Simulation summary

## SnIn2ZnP4 in No. 82
r2SCAN results
density: 4.63 g/cc
decomposition energy (negative if stable): 3 meV per atom
cohesive energy (E_coh): 3.21 eV/atom

## Pd3Ca2 in No. 71
r2SCAN+rVV10 results
density: 6.43 g/cc
decomposition energy (negative if stable): 13 meV per atom
cohesive energy (E_coh): 4.21 eV/atom
density of states at the Fermi energy: 0.29 per eV per atom